Computed values

Calculations on the reaction HF* → F* + H* on Mo/N-terminated β-Mo2N(001) with RPBE//rev-vdW-DF2 yield an activation energy (Ea) relative to the adsorbed reactant state of 0.14 eV and a transition-state energy referenced to the vapour-phase reactant of -0.02 eV. With DD-PBE0, we obtain for N on O's site in amorphous Ga-Zn oxide (Ga:Zn = 1:1) (at an O site originally bonded to Ga at 1.88 Å, Ga at 1.88 Å, Ga at 1.97 Å) (remark: a learned potential made the glass; not checked against measurements, and a related check on crystals missed; one site in one model) a reaction energy Er for occupying the vacant O site from ½N2 (charge state going from 0 to -1, electron chemical potential at the CBM, negative if downhill) of -1.90 eV and a reaction energy Er for occupying the vacant O site from ½N2 (charge state going from +2 to -1, electron chemical potential at the CBM, negative if downhill) of -3.91 eV. Calculations on the formation of [In(C3H5NO2S)(H2O)4]⁺ from [In(H2O)6]³⁺ and C3H5NO2S²⁻ in aqueous solution with release of 2 H2O (ligand, in any protonation state: L-cysteinate) with ωB97M-V/C-PCM//B3LYP-D4 with no outer waters (remark: the same calculation in ωB97M-V/SMD missed its lab check) yield a log10 K_assoc at T = 25 °C of 47.9. Calculations on atomic H adsorbed on amorphous Al2O3 with 7.2 F per nm² (coverage 0.90 per nm²) with HSE06-D3//r²SCAN+rVV10 (remark: not checked against measurements; one small patch, and a learned potential made the glass; the surface is metastable, as it has a lower form) yield an E_ads (negative for stable adsorption) of -0.88 eV and an energy of adsorption from half an isolated H2 molecule of 1.39 eV. With r2SCAN meta-GGA, we obtain for H interstitial in amorphous InGaZnO4 (cooling rate 270 K/ps) (sample #3 (168 atoms), Fermi level at the CBM, relative to ½H2) (remark: a learned potential made the glass; not checked against measurements; the trap may ionise in a larger cell; includes a lasting rearrangement of the glass) an E_form at the most stable site (OH beside 2 trapped e⁻, q = -1) of 0.28 eV. Calculations on a free-standing 1.76 nm thick (111) film of Rh [Fm-3m] (8 atomic layers, with 8 F atoms/nm² adsorbed in an ordered layer on the top face) with r2SCAN meta-GGA yield a DOS(EF) normalised by the number of atoms in the conductor of 1.40 states/(eV atom). With B2GP-PLYP-D3(BJ)//ωB97X-D3(BJ), we obtain for dissociative ionization of gaseous ScI by electron impact to form Sc⁺ + I + 2 e⁻ (remark: not checked against measurements; includes a large, rough spin-orbit shift; a ground state's spin is unsure) a thermodynamic energy threshold E_thr at 0 K of 9.53 eV. Calculations on a C atom (in C5H9O2; bonded to H and 2 C) of reacted acetylacetone (enol) (turned into C5H9O2 (with H from the slab, on Si)) on hydrogen-passivated Si(111) surface with one H per outermost Si atom (adsorption density 0.87 nm⁻²) with HSE06 ΔSCF on r²SCAN+rVV10 geometries (remark: other products may be lower) yield a C 1s core-electron binding energy (CEBE) from the adsorbate-free substrate's vacuum level on a scale anchored to one measured line of 288.55 eV.